{"compound": "NaSrBi", "space_group": "P63/mmc", "method": "r2SCAN+rVV10", "mass per unit volume [g cm⁻³]": 5.36, "energy relative to competing phases [meV/atom]": 70, "cohesive energy [eV atom⁻¹]": 2.72, "density of states at the Fermi level [per eV per atom]": 0.01}
{"compound": "HfBeB", "space_group": "I41md", "method": "r²SCAN", "mass per unit volume [g cm⁻³]": 9.77, "energy relative to competing phases [meV/atom]": 14, "cohesive energy [eV atom⁻¹]": 6.09, "density of states at the Fermi level [per eV per atom]": 0.36}
{"compound": "W2Se3S", "space_group": "P-6m2", "method": "optB86b-vdW", "mass per unit volume [g cm⁻³]": 8.46}
{"compound": "YRhTe", "space_group": "P63mc", "method": "optB86b-vdW", "mass per unit volume [g cm⁻³]": 8.20, "energy relative to competing phases [meV/atom]": 99, "density of states at the Fermi level [per eV per atom]": 0.15}
{"compound": "PbInAlSe3", "space_group": "P3m1", "method": "optB86b-vdW", "mass per unit volume [g cm⁻³]": 6.38, "energy relative to competing phases [meV/atom]": 111, "density of states at the Fermi level [per eV per atom]": 0.12}
{"compound": "BiSCl", "space_group": "Pnma", "measured": "density = 6.04 g/cm³ (298 K, X-ray)", "method": "r²SCAN", "mass per unit volume [g cm⁻³]": 5.65, "energy relative to competing phases [meV/atom]": -35, "cohesive energy [eV atom⁻¹]": 2.94}
{"compound": "BaTeO3", "space_group": "R3m", "method": "r²SCAN", "mass per unit volume [g cm⁻³]": 5.61, "energy relative to competing phases [meV/atom]": 108, "cohesive energy [eV atom⁻¹]": 4.56}
{"compound": "KAuI2", "space_group": "I4/mcm", "method": "r2SCAN+rVV10", "mass per unit volume [g cm⁻³]": 5.37, "cohesive energy [eV atom⁻¹]": 2.73}
{"compound": "ReTc5Sn2As12", "space_group": "Cmc21", "method": "r2SCAN+rVV10", "mass per unit volume [g cm⁻³]": 8.78, "energy relative to competing phases [meV/atom]": 6, "cohesive energy [eV atom⁻¹]": 4.50}
{"compound": "LiMoF4", "space_group": "Cmmm", "method": "r2SCAN+U", "mass per unit volume [g cm⁻³]": 4.14}
{"compound": "VSe2", "space_group": "P-3m1", "method": "PBEsol", "mass per unit volume [g cm⁻³]": 6.04, "density of states at the Fermi level [per eV per atom]": 0.65}
{"compound": "rhombohedral Bi2Se3", "space_group": "R-3m", "measured": "density = 7.702 g/cm³ (293 K), cohesive energy = 2.62 eV per atom (heats of formation)", "method": "r2SCAN+rVV10", "mass per unit volume [g cm⁻³]": 7.48, "cohesive energy [eV atom⁻¹]": 3.08}
{"compound": "Li2CaAu4", "space_group": "I4/mmm", "method": "PBE", "mass per unit volume [g cm⁻³]": 10.47, "energy relative to competing phases [meV/atom]": 11, "cohesive energy [eV atom⁻¹]": 3.08, "density of states at the Fermi level [per eV per atom]": 0.28}
{"compound": "Cs2LiH3", "space_group": "P4/mmm", "method": "r²SCAN", "mass per unit volume [g cm⁻³]": 3.31, "energy relative to competing phases [meV/atom]": 105, "cohesive energy [eV atom⁻¹]": 1.89}
{"compound": "NbS2", "space_group": "R3m", "measured": "NbS2 (phase not stated): density = 4.4 g/cm³, cohesive energy = 5.68 eV per atom", "method": "r²SCAN", "mass per unit volume [g cm⁻³]": 4.27, "energy relative to competing phases [meV/atom]": 20, "cohesive energy [eV atom⁻¹]": 5.31, "density of states at the Fermi level [per eV per atom]": 0.64}
{"compound": "Pb(OH)Cl", "space_group": "P63mc", "measured": "Pb(OH)Cl (laurionite, Pnma): density = 6.24 g/cm³", "method": "r²SCAN", "mass per unit volume [g cm⁻³]": 5.73, "energy relative to competing phases [meV/atom]": 38, "cohesive energy [eV atom⁻¹]": 3.57}
{"compound": "NaSnCl3", "space_group": "R3c", "method": "r²SCAN", "mass per unit volume [g cm⁻³]": 2.73, "cohesive energy [eV atom⁻¹]": 3.17}
{"compound": "LuSe3", "space_group": "Cmcm", "method": "PBE", "mass per unit volume [g cm⁻³]": 6.95, "energy relative to competing phases [meV/atom]": 29, "cohesive energy [eV atom⁻¹]": 4.11, "density of states at the Fermi level [per eV per atom]": 0.18}
{"compound": "Li2CuBr2Cl", "space_group": "Cmc21", "method": "r2SCAN+rVV10", "mass per unit volume [g cm⁻³]": 3.40, "energy relative to competing phases [meV/atom]": 36, "cohesive energy [eV atom⁻¹]": 3.31}
{"compound": "Li4NiNCl2", "space_group": "Immm", "method": "r²SCAN", "mass per unit volume [g cm⁻³]": 2.30, "energy relative to competing phases [meV/atom]": 18, "cohesive energy [eV atom⁻¹]": 3.51, "density of states at the Fermi level [per eV per atom]": 0.14}
{"compound": "BaZnInP2", "space_group": "R-3m", "method": "r²SCAN", "mass per unit volume [g cm⁻³]": 5.02, "energy relative to competing phases [meV/atom]": 23}
{"compound": "InTeCl", "space_group": "Pnnm", "method": "r2SCAN+rVV10", "mass per unit volume [g cm⁻³]": 4.83, "energy relative to competing phases [meV/atom]": 1, "cohesive energy [eV atom⁻¹]": 3.03}
{"compound": "TiWC2", "space_group": "P63/mmc", "method": "r²SCAN", "mass per unit volume [g cm⁻³]": 10.50, "cohesive energy [eV atom⁻¹]": 7.57, "density of states at the Fermi level [per eV per atom]": 0.087}
{"compound": "Ag3RhNb2S6", "space_group": "R-3m", "method": "r²SCAN", "mass per unit volume [g cm⁻³]": 5.80, "energy relative to competing phases [meV/atom]": 12, "cohesive energy [eV atom⁻¹]": 4.49}
{"compound": "monoclinic WO3", "space_group": "P21/c", "measured": "density = 7.16 g/cm³ (specific gravity), cohesive energy = 2439.8 kJ/mol, or 6.3217 eV per atom (atomisation enthalpy at 298 K)", "method": "r²SCAN", "mass per unit volume [g cm⁻³]": 7.18, "energy relative to competing phases [meV/atom]": -48, "cohesive energy [eV atom⁻¹]": 6.44}
{"compound": "LiRhSb", "space_group": "P4/nmm", "method": "r²SCAN", "mass per unit volume [g cm⁻³]": 6.99, "energy relative to competing phases [meV/atom]": 10, "cohesive energy [eV atom⁻¹]": 3.81, "density of states at the Fermi level [per eV per atom]": 0.56}
{"compound": "Pd2CuH2", "space_group": "I4/mmm", "method": "r²SCAN", "mass per unit volume [g cm⁻³]": 9.89, "energy relative to competing phases [meV/atom]": 17, "cohesive energy [eV atom⁻¹]": 3.43, "density of states at the Fermi level [per eV per atom]": 0.18}
{"compound": "MoO3·2H2O", "space_group": "C2/m", "measured": "MoO3(H2O)2 (sidwillite, P21/c): density = 3.124 g/cm³", "method": "r2SCAN+rVV10", "mass per unit volume [g cm⁻³]": 2.86, "energy relative to competing phases [meV/atom]": 19, "cohesive energy [eV atom⁻¹]": 4.42}
{"compound": "YSbO2I2", "space_group": "Cm", "method": "r2SCAN+rVV10", "mass per unit volume [g cm⁻³]": 5.72, "energy relative to competing phases [meV/atom]": 48, "cohesive energy [eV atom⁻¹]": 4.62}
{"compound": "CdMoTeO6", "space_group": "P-421m", "measured": "density = 5.682 g/cm³ (tetragonal, calculated from X-ray cell)", "method": "r2SCAN+rVV10", "mass per unit volume [g cm⁻³]": 5.76, "energy relative to competing phases [meV/atom]": 9, "cohesive energy [eV atom⁻¹]": 4.67}
{"compound": "VSi2", "space_group": "Fddd", "measured": "VSi2 (C40, P6222): density = 4.63 g/cm³", "method": "r²SCAN", "mass per unit volume [g cm⁻³]": 4.74, "energy relative to competing phases [meV/atom]": 25, "cohesive energy [eV atom⁻¹]": 5.11, "density of states at the Fermi level [per eV per atom]": 0.43}
{"compound": "TlLaMo2O8", "space_group": "P4/nnc", "method": "r²SCAN", "mass per unit volume [g cm⁻³]": 5.65, "energy relative to competing phases [meV/atom]": -21, "cohesive energy [eV atom⁻¹]": 5.78}